Q: What does PBEsol give for intermetallic TiTaCu (space group P4/nmm)?
A: The bulk modulus is 162 GPa.

Task: estimate the PBEsol result for CoNiGeSi (space group Pmn21).
Answer: bulk modulus 183 GPa

Task: estimate the rVV10 result for HfMoS3Te (space group P3m1).
Answer: bulk modulus 48 GPa

Task: estimate the MACE-MPA-0 (machine-learned potential) result for intermetallic Zr8AgAuGa2 (space group P422).
Answer: bulk modulus 93 GPa

Q: What does r2SCAN give for CoPdNi4 (space group F-43m)?
A: The bulk modulus is 138 GPa.

Q: What does PBEsol give for the hafnium vanadium boride HfVB2 (space group Amm2)?
A: The bulk modulus is 231 GPa.

Q: What does PET-OMat-S (machine-learned potential) give for SrCa2Cd (space group P4mm)?
A: The bulk modulus is 18 GPa.

Task: estimate the HISS result for YScCSe (space group P-6m2).
Answer: bulk modulus 118 GPa